Within DFT (PBE), monoclinic Cu2AlInW4O16 in C2 is found to have a me* of 1.71 mₑ.
Within DFT (PBEsol), orthorhombic ordered Mg0.4Zn0.6Te in Imm2 is found to have a volume per atom of 30.1 Å³ per atom.
tetragonal ordered Zn0.5Cd0.5S in P-4m2 was studied in DFT (PBE), where its volume per atom equals 23.0 Å³ per atom.
chernovite (YAsO4) was studied in rSCAN (remark: doubtful: it includes the strain energy of another functional's geometry), where its formation energy per atom equals -2.60 eV per atom.